Simulation summary

ZrMoSe4 [Cm], sheet, 1 layer; HSE03; ionisation energy 6.2 eV